First-principles data

wurtzite AlN (P6_3mc), Ge replacing Al, charge 0, spin 1/2, about Cs symmetry, nucleus: Al with 4 N at 1.86 to 1.89 Å, 3.2 Å from the atom with the most spin / HSE06 (remark: this charge is never the stable one; the isotropic part lacks core polarization) / a_iso(²⁷Al) 20.5 MHz / axial part b of the aluminum-27 hyperfine interaction (A∥ = A_iso + 2b) 2.02 MHz
α-Al2O3 (R-3c), C replacing Al complexed with N replacing O, charge +1, spin 1/2, about C1 symmetry, nucleus: Al with 5 O at 1.84 to 1.97 Å and 1 N at 2.05 Å, 2.05 Å from the atom with the most spin / r2SCAN on HSE06 geometries (remark: this charge is never the stable one; the isotropic part lacks core polarization) / a_iso(²⁷Al) -12.2 MHz / axial part b of the aluminum-27 hyperfine interaction (A∥ = A_iso + 2b) 1.18 MHz